crystal	system	functional	remark	result
bare Cu(111)	isopropoxodimethylaluminium adsorbed on a full inhibitor layer of butanethiol (bound by BuSH → C4H9S* + ½ H2; 6.1 per nm²), 1.48 nm² cell, gas at 10 Pa	transition-state theory on rev-vdW-DF2//r2SCAN+rVV10	not checked against measurements; with estimated vibrations	log10(θ) at adsorption-desorption equilibrium for the intact molecule, 250 °C, reactions ignored -11.0
non-crystalline HfO2 with 6.7 surface OH groups per square nanometer	Hf(NO3)4 adsorbed, 1.19 nm² supercell, gas pressure 10 Pa	transition-state theory on ωB97M-V//r2SCAN+rVV10	not checked against measurements; a lower, reacted state exists; one patch of a glass that a learned potential made	log10(θ) at adsorption-desorption equilibrium for the intact molecule, 250 °C, reactions ignored 0.0
buckled-dimer p(2×2) phase of the clean (100) face of germanium	PH3 adsorbed, 1.28 nm² supercell, gas pressure 10 Pa	transition-state theory on rev-vdW-DF2//r2SCAN+rVV10	this method missed its lab check on desorption	log10(θ) at adsorption-desorption equilibrium for the intact molecule, 250 °C, reactions ignored -4.0
bare (110) face of tungsten	(cyclopentadienyl)tris(dimethylamido)hafnium adsorbed on a full inhibitor layer of aniline (bound by aniline → C6H6N* + ½ H2; 2.0 per nm²), 1.48 nm² supercell, gas pressure 10 Pa	transition-state theory on r2SCAN+rVV10	not checked against measurements; its electronic state is in doubt; with estimated vibrations	log10(θ) at adsorption-desorption equilibrium for the intact molecule, 250 °C, reactions ignored -5.4
bare (110) face of molybdenum	dicarbonyl(methylcyclopentadienyl)(nitrosyl)molybdenum adsorbed on a full inhibitor layer of bis(dimethylamino)dimethylsilane (bound by SiMe2(NMe2)2 → SiC6H17N2* + ½ H2; 2.0 per nm²), less one molecule per cell,, 1.54 nm² supercell, gas pressure 10 Pa	transition-state theory on optB88-vdW//r2SCAN+rVV10	not checked against measurements; the adsorbed molecule has taken so much charge that it has all but reacted; with estimated vibrations	log10(θ) at adsorption-desorption equilibrium for the intact molecule, 250 °C, reactions ignored 0.0
amorphous MoO3, OH coverage 4.1 nm⁻² (native MoOx model)	HfCl4 adsorbed on a full inhibitor layer of butylphosphonic acid (bound by BuPO3H2 + OH* → PC4H10O3* + H2O; 3.4 per nm²), less one molecule per cell,, 1.46 nm² supercell, gas pressure 10 Pa	transition-state theory on r2SCAN+rVV10	not checked against measurements; one patch of a glass that a learned potential made; the reference layer relaxed to a lower form; with estimated vibrations	log10(θ) at adsorption-desorption equilibrium for the intact molecule, 250 °C, reactions ignored -0.5
non-crystalline Al2O3 with 7.2 surface OH groups per square nanometer	butanoic acid adsorbed, 1.11 nm² supercell, gas pressure 10 Pa	transition-state theory on rev-vdW-DF2//r2SCAN+rVV10	not checked against measurements; one patch of a glass that a learned potential made; the slab has a lower form	log10(θ) at adsorption-desorption equilibrium for the intact molecule, 250 °C, reactions ignored -1.5
bare (0001) face of cobalt	MoO2Cl2 adsorbed on a full inhibitor layer of acetylacetone (enol) (bound by Hacac → C5H7O2* + ½ H2; 2.7 per nm²), less one molecule per cell,, 1.47 nm² supercell, gas pressure 10 Pa	transition-state theory on optB88-vdW//r2SCAN+rVV10	not checked against measurements; with estimated vibrations	log10(θ) at adsorption-desorption equilibrium for the intact molecule, 400 °C, reactions ignored 0.0
non-crystalline TiO2 with 4.1 surface OH groups per square nanometer	tetrakis(dimethylamido)hafnium adsorbed on a full inhibitor layer of acetic acid (bound by AcOH + OH* → C2H3O2* + H2O; 4.1 per nm²), 1.46 nm² supercell, gas pressure 10 Pa	transition-state theory on HSE06-D3(BJ)//r2SCAN+rVV10	not checked against measurements; one patch of a glass that a learned potential made; with estimated vibrations	log10(θ) at adsorption-desorption equilibrium for the intact molecule, 250 °C, reactions ignored -9.2
O-covered TiN(111) (1 ML O in the sites the next N layer would occupy), 1/3 of the O carrying H	(cyclopentadienyl)trimethoxohafnium adsorbed, 0.93 nm² supercell, gas pressure 10 Pa	transition-state theory on optB88-vdW//r2SCAN+rVV10	not checked against measurements; crowded by its periodic images	log10(θ) at adsorption-desorption equilibrium for the intact molecule, 250 °C, reactions ignored -1.8
Cu2O(100) with 5.6 bridging OH/nm² (model of native copper oxide)	H2 adsorbed on a full inhibitor layer of ethanol (bound by EtOH + OH* → C2H5O* + H2O; 5.6 per nm²), 1.43 nm² supercell, gas pressure 10 Pa	transition-state theory on HSE06-D3(BJ)//r2SCAN+rVV10	r2SCAN+rVV10 missed its lab check on layers' densities and losses	log10(θ) at adsorption-desorption equilibrium for the intact molecule, 250 °C, reactions ignored -6.7
bare Ru(0001)	tetrakis(dimethylamido)hafnium adsorbed on a full inhibitor layer of butanoic acid (bound by nPrCOOH → C4H7O2* + ½ H2; 6.3 per nm²), less one molecule per cell,, 1.57 nm² cell, gas at 10 Pa	transition-state theory on optB88-vdW//r2SCAN+rVV10	not checked against measurements; with estimated vibrations	log10(θ) at adsorption-desorption equilibrium for the intact molecule, 250 °C, reactions ignored -8.7
amorphous SiO2 with 4.1 OH per nm²	tricarbonyl(trimethylenemethane)ruthenium adsorbed on a full inhibitor layer of trimethoxy(propyl)silane (bound by Si(nPr)(OMe)3 + H* → SiC5H13O2* + CH4O; 2.8 per nm²), less one molecule per cell,, 1.45 nm² cell, gas at 10 Pa	transition-state theory on rev-vdW-DF2//r2SCAN+rVV10	not checked against measurements; one patch of a glass that a learned potential made; the slab has a lower form; with estimated vibrations	log10(θ) at adsorption-desorption equilibrium for the intact molecule, 250 °C, reactions ignored -7.0
disordered RuO2 adlayer on Ru(0001) with surface OH coverage of 3.8 per nm² (model of native RuOx on Ru)	HfCl4 adsorbed on a full inhibitor layer of acetylacetone (enol) (bound by Hacac + OH* → C5H7O2* + H2O; 2.5 per nm²), 1.57 nm² supercell, gas pressure 10 Pa	transition-state theory on rev-vdW-DF2//r2SCAN+rVV10	not checked against measurements; its electronic state is in doubt; one patch of a glass that a learned potential made; with estimated vibrations	log10(θ) at adsorption-desorption equilibrium for the intact molecule, 250 °C, reactions ignored -1.6
non-crystalline Ta2O5 with 4.7 surface OH groups per square nanometer	MoCl5 adsorbed on a full inhibitor layer of acetylacetone (enol) (bound by Hacac + OH* → C5H7O2* + H2O; 3.1 per nm²), 1.27 nm² supercell, gas pressure 10 Pa	transition-state theory on r2SCAN+rVV10	not checked against measurements; one patch of a glass that a learned potential made; the slab has a lower form; with estimated vibrations	log10(θ) at adsorption-desorption equilibrium for the intact molecule, 400 °C, reactions ignored -5.8
amorphous Si3N4, surface groups: 4.3 NH2/nm² + 4.3 NH/nm²	pivalic acid adsorbed, 1.16 nm² supercell, gas pressure 10 Pa	transition-state theory on optB88-vdW//r2SCAN+rVV10	not checked against measurements; one patch of a glass that a learned potential made; the slab has a lower form	log10(θ) at adsorption-desorption equilibrium for the intact molecule, 250 °C, reactions ignored -3.2
GaN(0001) with 75% of the surface Ga atoms bearing OH and 25% bearing H2O	aniline adsorbed, 1.05 nm² supercell, gas pressure 10 Pa	transition-state theory on ωB97M-V//r2SCAN+rVV10	not checked against measurements; the polar slab has an unscreened field; the slab has a lower form	log10(θ) at adsorption-desorption equilibrium for the intact molecule, 250 °C, reactions ignored -7.1